{"compound": "Ni2CoO4 spinel", "space_group": "Fd-3m", "method": "r2SCAN", "largest atom-resolved magnetic moment [Bohr magnetons]": 2.69, "magnetic polarization J [T]": 0.17, "Fermi-level spin polarization magnitude [%]": 100, "energy of the lowest non-ferromagnetic order relative to the ferromagnetic state [meV per magnetic atom]": -236}
{"compound": "Hf2ZrCo9", "space_group": "R-3m", "method": "r2SCAN", "volume [Å^3/atom]": 13.2}
{"compound": "Sc3Ir3Ge2B", "space_group": "P-62m", "method": "r2SCAN", "magnetization M [μ_B/atom]": 0.00}
{"compound": "InAlN2", "space_group": "Pmc21", "method": "r2SCAN", "formation energy from the elements [eV atom⁻¹]": -0.83}